DFT results

KAu3SnSi2Te6 (space group No. 149) by r2SCAN+rVV10 -> K0 34 GPa
defect chalcopyrite CdGa2Te4 by r2SCAN+rVV10 -> K0 33 GPa
IrBi2 (space group No. 14) by r2SCAN -> K0 102 GPa
Cs2Cd2Te3 (space group No. 87) by r2SCAN+rVV10 -> K0 15 GPa
Se11S (space group No. 3) by r2SCAN+rVV10 -> K0 21 GPa
GdAlTeO6 (space group P-31c) by r2SCAN -> K0 162 GPa
MgZn7O8 (space group P3m1) by r2SCAN -> K0 147 GPa
Na4Au2O (space group No. 129) by r2SCAN -> K0 53 GPa
Tl2Sb2O(PO4)2 (space group No. 14) by r2SCAN -> K0 17 GPa
Y3BiTe2 (space group No. 71) by r2SCAN+rVV10 -> K0 65 GPa
MgP2 (space group I4122) by r2SCAN -> K0 50 GPa
PtTi3O8 (space group P-421m) by r2SCAN+U -> K0 160 GPa
Ta2O3F3 (space group No. 15) by r2SCAN -> K0 163 GPa
Sr4Ir6O19 (space group No. 197) by r2SCAN -> K0 112 GPa
Pb3BiNiNb3O13 (space group P31) by r2SCAN -> K0 94 GPa
Sn3Te2Se (space group No. 62) by r2SCAN+rVV10 -> K0 26 GPa
TaNb2VIr4Ge4 (space group No. 6) by r2SCAN -> K0 230 GPa
Sc3Se4 (space group R-3m) by r2SCAN -> K0 32 GPa
Sr4Ti4N7 (space group No. 111) by r2SCAN -> K0 114 GPa
PbLaCoRuO6 (space group No. 7) by r2SCAN -> K0 158 GPa
Sc3HfN4 (space group Pm-3m) by r2SCAN -> K0 234 GPa
K4OBr2 (space group No. 139) by r2SCAN+rVV10 -> K0 20 GPa
CaCu2 (space group No. 194) by r2SCAN -> K0 67 GPa
HgCd3Se4 (space group P63mc) by r2SCAN+rVV10 -> K0 54 GPa